Task: estimate the DFT-HSE06 result for CaAgGa4(110) surface (C2/m, no. 12) (5.1 Å thick film).
Answer: calculated band gap 0.00 eV